Calculations on the (11-20) surface of LaPdAuAg (space group R3m) (4.6 Å film) with HSE06 (remark: doubtful) yield an E_vac − E_F of 4.05 eV.